Computed values

Calculations on C3H10CuO8 [P-1] with r²SCAN+rVV10 yield a magnetic moment of 0.05 Bohr magnetons per atom. With r²SCAN, we obtain for ThZn2 [P6/mmm] a ΔEf of -0.30 eV per atom.